## Sr₂MgPt₄Sn₃ [P4̄m2], (001) surface, Sr-terminated, with Pt beneath
DFT (r2SCAN) results
work function: 2.05 eV

## MgTe₂O₅ [Pbcn], Mgᵢ
DD-RSH-CAM results
remark: further charges may be stable
transition level above valence band (+2/0): 2.59 eV
transition level below conduction band (+2/0): 1.66 eV

## Ba₃Al₄O₉ [P1̄], Mg_Al, 2i position, fractional coordinates 0.41, 0.18, 0.81
r²SCAN with HSE06 band edges results
remark: further charges may be stable
transition level above valence band (0/-1): 1.42 eV
transition level below conduction band (0/-1): 4.00 eV

## Zn3BeS4 [P-43m], (110) surface, ending in S over 2 Zn, from the bulk band edges
hybrid DFT (HSE06) results
electron affinity: 2.74 eV

## C₆H₁₂Cl₂GeSe₂ [Cmc2₁], (110) surface, H-terminated, with Ge beneath, from the bulk band edges
hybrid DFT (HSE06) results
ionization energy: 5.15 eV

## Ca3MnN3 [Cmcm], (001) surface, ending in Ca3MnN3 over Ca3MnN3, from the bulk band edges
hybrid DFT (HSE06) results
electron affinity: 2.47 eV

## Tl₃Cu₃Ta₂S₈ [C2], Cu_Ta
r²SCAN+rVV10 with HSE06 band edges results
transition level above valence band (-3/-4): 1.91 eV
transition level below conduction band (-3/-4): 0.71 eV

## Pb₀.₆₂₂Ge₀.₃₇₈Se [Fm3̄m], random substitutional alloy
hybrid DFT (HSE06) results
remark: The cell didn't keep the structure that is given, since the atoms of one kind of site moved 0.12 Å together, so its values are those of a distorted form
theoretical band gap: 1.08 eV

## TiGeTe₆ [C2/m], v_Te, Wyckoff position 4i (0.35, 0, 0.98), at the chemical potential limit that most favours the defect
r²SCAN+rVV10 with HSE06 band edges results
formation energy with Fermi level at valence band top (charge -2): 1.35 eV

## SiSe₂ [I4̄2d], F_Se
r²SCAN+rVV10 with HSE06 band edges results
unpaired electrons (charge +1): 0.00
unpaired electrons (charge 0): 1
unpaired electrons (charge -1): 0.00

## Sr₃(BO₃)P [P6₃/mmc], C_P, in the growth limit that most favours this defect
r²SCAN with HSE06 band edges results
formation energy with Fermi level in mid gap: 3.71 eV

## Bi₃AsSe₃ [P2₁/m], (001) surface, Se-terminated, with BiAs beneath
r²SCAN+rVV10 results
outer atoms move out from slab middle (Se): 0.02 Å